First-principles data

formula & symmetry & functional & T$_{c}$ assuming an effective Coulomb repulsion μ* of 0.10 [K] & T$_{c}$ assuming an effective Coulomb repulsion μ* of 0.16 [K] \\
\hline
Al$_{9}$Ni$_{3}$Y & R32, No. 155 & r2SCAN & 0.00 & 0.00 \\
tetragonal tungsten silicide & - & PBEsol + spin-orbit coupling & 0.00 & 0.00 \\
Hf$_{3}$Ge$_{2}$ & P4/mbm, No. 127 & PBEsol + spin-orbit coupling & 0.56 & 0.00 \\
HfPtAl & P-62m & r2SCAN & 5.0 & 2.7 \\
Ga$_{2}$Lu & Imma, No. 74 & r2SCAN & 0.93 & 0.18 \\
Sc$_{3}$BiTe$_{2}$ & I4/mmm, No. 139 & r2SCAN & 2.4 & 0.90 \\
CoSbTe & Pmn2$_{1}$, No. 31 & r2SCAN & 0.00 & 0.00 \\
Heusler InAu$_{2}$Y & Fm$\bar{3}$m, No. 225 & PBEsol + spin-orbit coupling & 2.6 & 1.5 \\
Ni$_{2}$Ta$_{3}$Si & Fd$\bar{3}$m, No. 227 & r2SCAN & 2.4 & 0.95 \\
L10 AuAg & P4/mmm, No. 123 & r2SCAN & 0.00 & 0.00 \\
La3Ni4Ga2 & C2/m & r2SCAN & 4.0 & 2.1 \\
ScTe (scandium monotelluride) & P6$_{3}$/mmc, No. 194 & PBEsol + spin-orbit coupling & 0.00 & 0.00 \\
Sn$_{2}$ZnNiLa & P4/nmm, No. 129 & PBEsol + spin-orbit coupling & 0.00 & 0.00 \\
PbPdLa & P$\bar{6}$2m, No. 189 & r2SCAN & 0.00 & 0.00 \\
Rh3Zn2Sn & P-3m1 & PBEsol + spin-orbit coupling & 0.00 & 0.00 \\
TiTe$_{2}$ (titanium(IV) telluride) & R$\bar{3}$m, No. 166 & r2SCAN & 0.19 & 0.00 \\